Pb2TiO4 [No. 44] | r2SCAN+rVV10 | net spin moment: 0.00 μ_B/atom
NaBiSn2Te4 [No. 12] | r2SCAN+rVV10 | net spin moment: 0.00 μ_B/atom
Ra2AuBi [Fm-3m] | r2SCAN+rVV10 | net spin moment: 0.00 μ_B/atom
Ni4CuInGe [No. 123] | r2SCAN | net spin moment: 0.00 μ_B/atom
HfTiNBr2 [No. 156] | r2SCAN | net spin moment: 0.00 μ_B/atom
CsPb2S2F [Imm2] | r2SCAN | net spin moment: 0.00 μ_B/atom
anatase hafnium dioxide | HSE06 | net spin moment: 0.00 μ_B/atom
potassium cesium antimonide (CsK2Sb) [No. 225] | r2SCAN | net spin moment: 0.00 μ_B/atom
LiRaF3 [Pm-3m] | r2SCAN+rVV10 | net spin moment: 0.00 μ_B/atom
Lu3ThSn2C2 [P3m1] | PBEsol | net spin moment: 0.00 μ_B/atom
LiSi(CN2)N [P3m1] | HSE06 | net spin moment: 0.00 μ_B/atom
ScNi4In [F-43m] | r2SCAN | net spin moment: 0.00 μ_B/atom
Cs2PbSe2 [No. 15] | r2SCAN | net spin moment: 0.00 μ_B/atom
SrPdSi [P213] | r2SCAN | net spin moment: 0.00 μ_B/atom
NbFeP [No. 62] | r2SCAN | net spin moment: 0.00 μ_B/atom
boron disulfide (BS2) [No. 8] | r2SCANh | net spin moment: 0.00 μ_B/atom